First-principles data

Ti4NiGaN2 [P-6m2], (11-20) surface, 4.4 Å film by DFT-LDA => theoretical bandgap 0.00 eV
In3BiTe (010) [#11], 7.1 Å slab by PET-MAD-S 1.6 (machine-learned potential) => specific surface energy 0.18 J/m^2